DFT results

| Crystal | Symmetry | Case | Theory | Result |
|---|---|---|---|---|
| WRu | #221 | - | HSE06 | net magnetic moment μ 0.74 μ_B/atom |
| Cu2MgCl4 | #39 | 2 GPa | PBEsol+D3 | calculated direct gap Eg,dir 1.285 eV |